1. Mo(110) on Nb2O5(100) (B-type pentoxide structure): r²SCAN+rVV10 with HSE06 band edges Schottky barrier height for electrons 0.463 eV
2. Fm-3m YH2(111) on R-3m Sb2Te3(0001): r²SCAN+rVV10 (remark: this method failed a lab check: work of separation) work of separation 0.876 J m-2
3. rhombohedral Bi2GeTe4 (0001)/monoclinic TaON (100) heterostructure: r²SCAN+rVV10 with HSE06 band edges VBO (film relative to the substrate) 2.39 eV, CBO (film relative to the substrate) -0.345 eV
4. film of Zr3Pd on a-SiO2: DFT-r2SCAN (remark: a learned potential made the glass) WF_eff 3.71 eV, metal work function after separation from the dielectric 3.40 eV, unrelaxed Wad 2.53 J m-2
5. cubic Cs2TeCl6 (110)/cubic BaSnO3 (110) interface: r²SCAN+rVV10 work of separation 1.07 J m-2, shortest nearest-neighbour distance across the interface 1.96 Å, interfacial dipole energy 0.288 eV
6. tetragonal MoO2 (100)/orthorhombic Mo2C (010) interface: r²SCAN+rVV10 work of separation 3.49 J m-2, shortest nearest-neighbour distance across the interface 1.98 Å, contact potential 1.94 eV
7. film of NbV on a-HfO2: DFT-r2SCAN (remark: a learned potential made the glass) metal work function after separation from the dielectric 3.85 eV, unrelaxed Wad 3.30 J m-2
8. cubic Mo3Ga (110)/orthorhombic BaTiO3 (010) interface: r²SCAN+rVV10 shortest nearest-neighbour distance across the interface 1.90 Å, interfacial dipole energy 0.0994 eV